Simulation summary

[transition-state theory on rev-vdW-DF2//r²SCAN+rVV10] bare Ru(0001), reaction HfCl4 → HfCl3* + Cl* at a full inhibitor layer of aniline (bound by aniline → C6H6N* + ½ H2; 1.9 per nm²), less one molecule per cell,, 1.57 nm² cell, gas at 10 Pa (remark: not checked against measurements; the product can fall back, so it assumes a further step that takes 1 s; with estimated vibrations): log10 of the net rate per site in s⁻¹, ignoring competing reactions (150 °C) = -5.2, log10 of the net rate per site in s⁻¹, ignoring competing reactions (250 °C) = -4.1, log10 of the net rate per site in s⁻¹, ignoring competing reactions (350 °C) = -3.4
[transition-state theory on rev-vdW-DF2//r²SCAN+rVV10] bare (100) face of TiN, reaction MoO2Br2 → MoO2Br* + Br* at a full inhibitor layer of bis(dimethylamino)dimethylsilane (bound by SiMe2(NMe2)2 → SiC4H12N* + C2H6N*; 1.1 per nm²), 1.78 nm² slab cell, gas phase at 10 Pa (remark: not checked against measurements; from a constrained structure, not a true saddle; the product can fall back, so it assumes a further step that takes 1 s; with estimated vibrations): log10 of the net rate per site in s⁻¹, ignoring competing reactions (250 °C) = 2.6, log10 of the net rate per site in s⁻¹, ignoring competing reactions (400 °C) = 2.3, log10 of the net rate per site in s⁻¹, ignoring competing reactions (550 °C) = 2.1
[transition-state theory on rev-vdW-DF2//r²SCAN+rVV10] amorphous Al₂O₃ surface with an OH density of 7.2 nm⁻², reaction AlMe3 → AlMe2* + Me* (AlMe3 = trimethylaluminium) at a full inhibitor layer of acetic acid (bound by AcOH + OH* → C2H3O2* + H2O; 5.4 per nm²), less one molecule per cell,, 1.11 nm² slab cell, gas phase at 10 Pa (remark: not checked against measurements; from a constrained structure, not a true saddle; one patch of a glass that a learned potential made; other bonds change too; the product can fall back, so it assumes a further step that takes 1 s; the reference layer relaxed to a lower form; the slab has a lower form; with estimated vibrations): log10 of the net rate per site in s⁻¹, ignoring competing reactions (150 °C) = -22.0, log10 of the net rate per site in s⁻¹, ignoring competing reactions (250 °C) = -20.7, log10 of the net rate per site in s⁻¹, ignoring competing reactions (350 °C) = -19.8
[transition-state theory on rev-vdW-DF2//r²SCAN+rVV10] amorphous HfO₂ surface with an OH density of 6.7 nm⁻², reaction [C2F3O2]* + HfCl4 → Cl* + [C2F3O2]HfCl3* at a full inhibitor layer of CF3COOH (bound by CF3COOH + OH* → C2O2F3* + H2O; 4.2 per nm²), less one molecule per cell,, 1.19 nm² slab cell, gas phase at 10 Pa (remark: not checked against measurements; an unconfirmed saddle; one patch of a glass that a learned potential made; the product can fall back, so it assumes a further step that takes 1 s; with estimated vibrations): log10 of the net rate per site in s⁻¹, ignoring competing reactions (150 °C) = -11.7, log10 of the net rate per site in s⁻¹, ignoring competing reactions (250 °C) = -12.2, log10 of the net rate per site in s⁻¹, ignoring competing reactions (350 °C) = -12.6
[transition-state theory on r²SCAN+rVV10] amorphous SiO2 with 4.1 OH per nm², reaction O-[C4H12NSi]* + Hf(OiPr)4 → O-Hf(OiPr)3* + [C4H12NSi]OiPr (Hf(OiPr)4 = tetraisopropoxohafnium) at a full inhibitor layer of bis(dimethylamino)dimethylsilane (bound by SiMe2(NMe2)2 + H* → SiC4H12N* + C2H7N; 2.1 per nm²), less one molecule per cell,, 1.45 nm² cell, gas at 10 Pa (remark: not checked against measurements; an unconfirmed saddle; crowded by its periodic images; one patch of a glass that a learned potential made; the reference layer relaxed to a lower form; the slab has a lower form; with estimated vibrations): log10 of the net rate per site in s⁻¹, ignoring competing reactions (150 °C) = -9.8, log10 of the net rate per site in s⁻¹, ignoring competing reactions (250 °C) = -8.8, log10 of the net rate per site in s⁻¹, ignoring competing reactions (350 °C) = -8.1
[transition-state theory on optB88-vdW//r²SCAN+rVV10] clean C54-TiSi₂(001) surface, reaction Mo(CO)6 → Mo(CO)5* + CO* (with further changes of bonds), 1.57 nm² slab cell, gas phase at 10 Pa (remark: r2SCAN+rVV10 missed its lab check on sticking probabilities; includes a rearrangement of the surface; other bonds change too; the adsorbed molecule has a nearly broken bond; the product can fall back, so it assumes a further step that takes 1 s; the slab has a lower form): log10 of the net rate per site in s⁻¹, ignoring competing reactions (150 °C) = 2.9, log10 of the net rate per site in s⁻¹, ignoring competing reactions (250 °C) = 2.1, log10 of the net rate per site in s⁻¹, ignoring competing reactions (350 °C) = 1.6, log10 of the net rate per site in s⁻¹, ignoring competing reactions (450 °C) = 1.2
[transition-state theory on rev-vdW-DF2//r²SCAN+rVV10] bare tungsten(110), reaction Hf(OtBu)4 → C16H35HfO4* + H* (by C-H scission; Hf(OtBu)4 = tetrakis(tert-butoxo)hafnium) at a full inhibitor layer of pyridine (bound by pyridine → C5H4N* + ½ H2; 4.7 per nm²), less one molecule per cell,, 1.48 nm² slab cell, gas phase at 10 Pa (remark: not checked against measurements; assumes that the H is carried off; the inhibitors move aside, over an unknown barrier; with estimated vibrations): log10 of the net rate per site in s⁻¹, ignoring competing reactions (150 °C) = -10.6, log10 of the net rate per site in s⁻¹, ignoring competing reactions (250 °C) = -10.0, log10 of the net rate per site in s⁻¹, ignoring competing reactions (350 °C) = -9.6
[transition-state theory on r²SCAN+rVV10] amorphous Si₃N₄ surface with 4.3 NH₂ nm⁻² and 4.3 NH nm⁻², reaction N-H* + HfCl4 → N-HfCl3* + HCl at a full inhibitor layer of butylamine (bound by BuNH2 → C4H11N*; 1.7 per nm²), 1.16 nm² slab cell, gas phase at 10 Pa (remark: not checked against measurements; its edge-sharing tetrahedra may be unusually reactive; no saddle was found; one patch of a glass that a learned potential made; the products lie above the transition state; the slab has a lower form; with estimated vibrations): log10 of the net rate per site in s⁻¹, ignoring competing reactions (150 °C) = 3.4, log10 of the net rate per site in s⁻¹, ignoring competing reactions (250 °C) = 4.1, log10 of the net rate per site in s⁻¹, ignoring competing reactions (350 °C) = 4.1
[transition-state theory on r²SCAN+rVV10] bare molybdenum(110), reaction [C5H7O2]* + Ru(EtCp)2 → EtCp* + [C5H7O2]Ru(EtCp)* (Ru(EtCp)2 = bis(ethylcyclopentadienyl)ruthenium) at a full inhibitor layer of acetylacetone (enol) (bound by Hacac → C5H7O2* + ½ H2; 3.3 per nm²), less one molecule per cell,, 1.54 nm² slab cell, gas phase at 10 Pa (remark: not checked against measurements; from a constrained structure, not a true saddle; the final products' energy is unknown; the reference layer relaxed to a lower form; with estimated vibrations): log10 of the net rate per site in s⁻¹, ignoring competing reactions (150 °C) = -49.5, log10 of the net rate per site in s⁻¹, ignoring competing reactions (250 °C) = -40.3, log10 of the net rate per site in s⁻¹, ignoring competing reactions (350 °C) = -34.1
[transition-state theory on rev-vdW-DF2//r²SCAN+rVV10] hydroxylated m-ZrO₂(-111) with 4.5 bridging OH/nm², reaction O-H* + MoO2Cl2 → O-MoO2Cl* + HCl at a full inhibitor layer of bis(dimethylamino)dimethylsilane (bound by SiMe2(NMe2)2 + H* → SiC4H12N* + C2H7N; 2.3 per nm²), 1.33 nm² slab cell, gas phase at 10 Pa (remark: not checked against measurements; an unconfirmed saddle; other bonds change too; the reference layer relaxed to a lower form; with estimated vibrations): log10 of the net rate per site in s⁻¹, ignoring competing reactions (250 °C) = -19.0, log10 of the net rate per site in s⁻¹, ignoring competing reactions (400 °C) = -15.1, log10 of the net rate per site in s⁻¹, ignoring competing reactions (550 °C) = -12.6
[transition-state theory on r²SCAN+rVV10] Mo native oxide, modeled as a-MoO₃ with 4.1 OH/nm², reaction Hf(OtBu)4 → Hf(OtBu)3* + OtBu* (Hf(OtBu)4 = tetrakis(tert-butoxo)hafnium), 1.46 nm² slab cell, gas phase at 10 Pa (remark: this method missed its lab check on sticking probabilities; crowded by its periodic images; from a constrained structure, not a true saddle; one patch of a glass that a learned potential made; the product can fall back, so it assumes a further step that takes 1 s; with estimated vibrations): log10 of the net rate per site in s⁻¹, ignoring competing reactions (150 °C) = 3.7, log10 of the net rate per site in s⁻¹, ignoring competing reactions (250 °C) = -0.2, log10 of the net rate per site in s⁻¹, ignoring competing reactions (350 °C) = -3.0, log10 of the net rate per site in s⁻¹, ignoring competing reactions (450 °C) = -5.0
[transition-state theory on r²SCAN+rVV10] amorphous WO3 with 4.1 OH per nm² (a model of tungsten's native oxide), reaction O-H* + MoOF4 → O-MoOF3* + HF, 1.46 nm² cell, gas at 10 Pa (remark: this method missed its lab check on sticking probabilities; an unconfirmed saddle; an upper limit; one patch of a glass that a learned potential made; with estimated vibrations): log10 of the net rate per site in s⁻¹, ignoring competing reactions (150 °C) = 4.1, log10 of the net rate per site in s⁻¹, ignoring competing reactions (250 °C) = 3.9, log10 of the net rate per site in s⁻¹, ignoring competing reactions (350 °C) = 3.7, log10 of the net rate per site in s⁻¹, ignoring competing reactions (450 °C) = 3.5